[hybrid DFT (HSE06)] C24H24MnN2O8 (P-1): calculated least direct gap = 2.70 eV
[hybrid DFT (HSE06)] BaNiScS3 (P-1): calculated least direct gap = 1.35 eV
[hybrid DFT (HSE06)] C9H6N2S (P-1): calculated least direct gap = 2.62 eV, calculated band gap with spin-orbit coupling = 2.60 eV
[hybrid DFT (HSE06)] C14H20N2S2 (P-1): calculated least direct gap = 4.19 eV, calculated band gap with spin-orbit coupling = 4.07 eV